Simulation summary

HSE06 on r²SCAN+rVV10 geometries run on the 180° domain wall on (110) in tetragonal BaTiO3, at -3% biaxial strain across the polar axis (remark: not checked against measurements; may not be converged with the cell's length) finished: domain-wall migration barrier per unit area = 138.5 mJ/m²
r²SCAN+rVV10 run on (100) 180° DW in the tetragonal phase of KNbO3, at -2% biaxial strain perpendicular to the polar axis (remark: not checked against measurements; the path didn't fully converge) finished: domain-wall migration barrier per unit area = 170.0 mJ/m², critical field for barrierless motion of the entire domain wall at 0 K = 8.5 MV/cm
HSE06 on r²SCAN+rVV10 geometries run on (110) 180° DW in the tetragonal phase of PbTiO3, held at its room-temperature lattice (remark: not checked against measurements; may not be converged with the cell's length) finished: domain-wall migration barrier per unit area = 92.0 mJ/m²
PBEsol run on 180° domain boundary on (10-10) in wurtzite GaP, zigzag IDB* between domains of opposite polarity (remark: not checked against measurements) finished: domain-wall migration barrier per unit area = 501.2 mJ/m², polarization change across the domain wall = 189.0 μC/cm²
r²SCAN+rVV10 run on the 180° domain wall on (10-10) in wurtzite BN, the zigzag inversion boundary IDB*, at -4% biaxial strain across the polar axis (remark: not checked against measurements; the path didn't fully converge) finished: domain-wall migration barrier per unit area = 1762.0 mJ/m², critical field for barrierless motion of the entire domain wall at 0 K = 68 MV/cm